DFT results

crystal & experimental value & method & theoretical band gap [eV] \\
\hline
cubic gallium mononitride & band gap = 3.23 eV (zincblende, 298 K) & MS-B86bl & 1.76 \\